At the r2SCAN+SOC level, Ta<sub>2</sub>Pb (No. 139) shows a DOS near E<sub>F</sub> (about ±0.2 eV) of 0.371 states/eV per atom and a mean Fermi velocity ⟨v<sub>F</sub>⟩ of 4.827 10⁵ m/s. According to r²SCAN, Zr<sub>2</sub>Al (No. 140) has a DOS near E<sub>F</sub> (about ±0.2 eV) of 1.030 states/eV per atom, a direction-averaged ω<sub>p</sub> of 3.815 eV, a bare in-plane plasma frequency ω<sub>p</sub>,ab of 3.457 eV, a Drude plasma energy ħω_p along the c axis of 4.446 eV, an orientation-averaged ρλ product of 12.70 10⁻¹⁶ Ω m² and an in-plane ρλ product of 15.10 10⁻¹⁶ Ω m². At the r²SCAN level, HfNbZn<sub>6</sub> (No. 123) shows a DOS near E<sub>F</sub> (about ±0.2 eV) of 0.453 states/eV per atom. At the PBEsol level, RbF<sub>2</sub> (No. 139) (+1% uniaxial strain along [100]) shows a DOS near E<sub>F</sub> (about ±0.2 eV) of 1.251 states/eV per atom, a mean Fermi velocity ⟨v<sub>F</sub>⟩ of 1.502 10⁵ m/s, a strain energy per atom of 0.122 meV/atom and a σ (uniaxial, tension positive) of 0.275 GPa. At the SCAN+rVV10 level, MgYIr<sub>2</sub>Ga<sub>2</sub> (No. 164) (+2% biaxial strain in the (0001) plane, other dimensions held) shows a DOS near E<sub>F</sub> (about ±0.2 eV) of 0.331 states/eV per atom, a strain energy per atom of 13.35 meV/atom and a mean in-plane stress (negative in compression) of 6.769 GPa. According to r2SCAN+D3(BJ)+SOC, VWSe<sub>3</sub>Te (No. 156) has a DOS near E<sub>F</sub> (about ±0.2 eV) of 0.082 states/eV per atom, a maximum site-projected spin moment of 1.074 μB and a maximum magnitude of the site-projected orbital moment of 0.010 μB. At the AM05 level, LaZr<sub>2</sub>Zn (No. 123) shows a DOS near E<sub>F</sub> (about ±0.2 eV) of 0.663 states/eV per atom and a mean Fermi velocity ⟨v<sub>F</sub>⟩ of 3.282 10⁵ m/s. At the HSE12s level, Fe<sub>6</sub>Ga<sub>2</sub>C (No. 123) shows a DOS near E<sub>F</sub> (about ±0.2 eV) of 0.316 states/eV per atom, a near-E<sub>F</sub> spin polarization of -25.06 % and a maximum site-projected spin moment of 3.355 μB. According to MS0, ScHfTi<sub>2</sub>O<sub>4</sub> (No. 10) has a DOS near E<sub>F</sub> (about ±0.2 eV) of 0.555 states/eV per atom. At the PBEsol+SOC level, Mg3Cd (Fm-3m) shows a DOS near E<sub>F</sub> (about ±0.2 eV) of 0.382 states/eV per atom. At the r²SCAN level, Zr<sub>2</sub>O (No. 164) shows a DOS near E<sub>F</sub> (about ±0.2 eV) of 0.278 states/eV per atom, a mean Fermi velocity ⟨v<sub>F</sub>⟩ of 5.977 10⁵ m/s, a direction-averaged ω<sub>p</sub> of 4.244 eV, a bare in-plane plasma frequency ω<sub>p</sub>,ab of 3.422 eV, a Drude plasma energy ħω_p along the c axis of 5.534 eV and an orientation-averaged ρλ product of 17.67 10⁻¹⁶ Ω m². According to r2SCAN+rVV10, Cr<sub>2</sub>IrAu<sub>5</sub> (No. 139) has a DOS near E<sub>F</sub> (about ±0.2 eV) of 0.526 states/eV per atom, a near-E<sub>F</sub> spin polarization of 68.56 % and a maximum site-projected spin moment of 3.799 μB. According to mBEEF, Zn<sub>2</sub>Sb (No. 194) (on the lattice of Au2Sb) has a DOS near E<sub>F</sub> (about ±0.2 eV) of 0.394 states/eV per atom. According to r²SCAN, W<sub>2</sub>NbIr (No. 40) has a DOS near E<sub>F</sub> (about ±0.2 eV) of 0.930 states/eV per atom. At the PBEsol level, Fe2Co2PtNi (P4/mmm) shows a DOS near E<sub>F</sub> (about ±0.2 eV) of 0.905 states/eV per atom, a near-E<sub>F</sub> spin polarization of -62.65 %, a VRH shear modulus G of 76.51 GPa, a Hill-averaged Young's modulus of 206.2 GPa, an elastic constant C<sub>11</sub> of 272.8 GPa and an elastic constant C<sub>12</sub> of 216.7 GPa. According to HSE06, Hf2Te (I4/mmm) has a DOS near E<sub>F</sub> (about ±0.2 eV) of 0.545 states/eV per atom and a mean Fermi velocity ⟨v<sub>F</sub>⟩ of 6.109 10⁵ m/s. According to r2SCAN+D3(BJ), SrTaN2 (R-3m) has a DOS near E<sub>F</sub> (about ±0.2 eV) of 0.334 states/eV per atom and a mean Fermi velocity ⟨v<sub>F</sub>⟩ of 5.831 10⁵ m/s. According to PBEsol, Ti<sub>2</sub>Al (No. 140) has a DOS near E<sub>F</sub> (about ±0.2 eV) of 1.209 states/eV per atom, a direction-averaged ω<sub>p</sub> of 3.514 eV, a bare in-plane plasma frequency ω<sub>p</sub>,ab of 3.234 eV, a Drude plasma energy ħω_p along the c axis of 4.016 eV, an orientation-averaged ρλ product of 11.09 10⁻¹⁶ Ω m² and an in-plane ρλ product of 12.33 10⁻¹⁶ Ω m². At the PBEsol level, Hf2MoSi6 (C222) shows a DOS near E<sub>F</sub> (about ±0.2 eV) of 0.241 states/eV per atom, a VRH shear modulus G of 129.2 GPa, a Hill-averaged Young's modulus of 308.2 GPa, a ν<sub>VRH</sub> of 0.193, a longitudinal sound velocity v<sub>l</sub> (polycrystalline) of 6.628 km/s and a transverse sound velocity v<sub>t</sub> of the polycrystalline aggregate of 4.088 km/s. At the BEEF-vdW level, Ba<sub>2</sub>Au<sub>3</sub>Pb (No. 25) (on the lattice of Ba2Au3Ge) shows a DOS near E<sub>F</sub> (about ±0.2 eV) of 0.569 states/eV per atom. At the r²SCAN level, Mo<sub>2</sub>TaSi<sub>3</sub> (No. 38) shows a DOS near E<sub>F</sub> (about ±0.2 eV) of 0.458 states/eV per atom. At the BLYP level, B<sub>4</sub>N<sub>3</sub>As (No. 156) (+2.4% biaxial strain in the (0001) plane, other dimensions held) shows a DOS near E<sub>F</sub> (about ±0.2 eV) of 0.074 states/eV per atom, a strain energy per atom of 14.15 meV/atom and a mean in-plane stress (negative in compression) of 11.32 GPa. According to LAK, In<sub>2</sub>AlNAs<sub>2</sub> (No. 156) has a DOS near E<sub>F</sub> (about ±0.2 eV) of 0.089 states/eV per atom. At the r²SCAN level, In<sub>2</sub>Sb (No. 194) (remark: doubtful) shows a DOS near E<sub>F</sub> (about ±0.2 eV) of 0.328 states/eV per atom. According to MS-B86bl, Ti<sub>3</sub>ReNi<sub>2</sub> (No. 123) (+3% uniaxial strain along [100]) has a DOS near E<sub>F</sub> (about ±0.2 eV) of 1.054 states/eV per atom, a strain energy per atom of 5.908 meV/atom and a σ (uniaxial, tension positive) of 4.699 GPa. At the LDA level, ZrAuIn (No. 186) shows a DOS near E<sub>F</sub> (about ±0.2 eV) of 0.303 states/eV per atom. At the PBEsol level, boron monophosphide (No. 194) shows a DOS near E<sub>F</sub> (about ±0.2 eV) of 0.271 states/eV per atom, a mean Fermi velocity ⟨v<sub>F</sub>⟩ of 10.60 10⁵ m/s and an energy relative to zinc blende of 1116 meV/atom. At the PBEsol level, TaNi6Ga (P4/mmm) shows a DOS near E<sub>F</sub> (about ±0.2 eV) of 0.223 states/eV per atom. At the HSE06 level, PdNi4AlP (P4/mmm) shows a DOS near E<sub>F</sub> (about ±0.2 eV) of 0.111 states/eV per atom. According to HSEsol, HfTiNbAu (No. 99) has a DOS near E<sub>F</sub> (about ±0.2 eV) of 0.740 states/eV per atom and a mean Fermi velocity ⟨v<sub>F</sub>⟩ of 4.824 10⁵ m/s. According to TPSS, columbium (No. 227) has a DOS near E<sub>F</sub> (about ±0.2 eV) of 1.017 states/eV per atom. According to MS-PBEl, Ta<sub>2</sub>NbGe<sub>2</sub> (No. 127) has a DOS near E<sub>F</sub> (about ±0.2 eV) of 0.550 states/eV per atom.